We ran r²SCAN (VASP) on Rh (metallic rhodium) (remark: not checked against measurements) and found that its combined area of the spin-up and spin-down Fermi surfaces is 93.9 Å⁻², its mean Fermi velocity v_F is 6.94 ×10⁵ m/s and its density of states at the Fermi level is 1.22 states/(eV atom).